DFT results

crystal  space group  system  theory  remark  result
rutile titanium dioxide  -  Au_Ti defect, M_tot = 0 μ_B at q = +1, M_tot = 1 μ_B at q = 0  DFT (r2SCAN)  one charge is never the lowest (negative U); depends on the cell's size; the host also self-traps holes; a lower state was found; such barriers missed their lab check, and real ones can be far lower  classical hole-capture energy barrier from the crossing of the configuration-coordinate curves, initial charge 0 0.03 eV; Marcus barrier height for hole trapping at the defect with charge 0 0.03 eV
monoclinic zirconia  -  Sc_Zr defect, M_tot = 1 μ_B at q = 0, M_tot = 0 μ_B at q = -1  DFT (r2SCAN)  the same atoms are lower as another defect; depends on the cell's size; the host also self-traps holes; from an extrapolated curve; such barriers missed their lab check, and real ones can be far lower  classical hole-capture energy barrier from the crossing of the configuration-coordinate curves, initial charge -1 0.04 eV; Marcus barrier height for hole trapping at the defect with charge -1 0.04 eV
beta-gallium oxide  #12  K_Ga defect, 6-coordinate Ga site, mean Ga–O bond length 2.00 Å, spin-only moments 0 μB (charge 0) and 1 μB (charge -1)  DD-r²SCAN  a lower electronic state was found; one charge is never the lowest (negative U); one vibration describes it poorly; from an extrapolated curve; such barriers missed their lab check, and real ones can be far lower  Eb,n (classical, CC diagram, q = 0 before capture) 0.12 eV; electron capture barrier from Marcus theory (initial charge state 0) 0.01 eV
wurtzite aluminum nitride  -  C_Al defect, M_tot = 0 μ_B at q = +1, M_tot = 1 μ_B at q = 0  DFT (r2SCAN)  one vibration describes it poorly; the carrier changes its orbital on the way; from an extrapolated curve; such barriers missed their lab check, and real ones can be far lower  Eb,n (classical, CC diagram, q = +1 before capture) 0.10 eV; electron capture barrier from Marcus theory (initial charge state +1) 0.00 eV; classical hole-capture energy barrier from the crossing of the configuration-coordinate curves, initial charge 0 1.53 eV; Marcus barrier height for hole trapping at the defect with charge 0 0.25 eV